Q: What does PET-OMAD-S (machine-learned potential) give for ordered Cd₀.₅Zn₀.₅Te [#156]?
A: The K_0 is 43 GPa.

Task: estimate the DFT-PBE result for Ga2AlP3 [P3m1].
Answer: K_0 79 GPa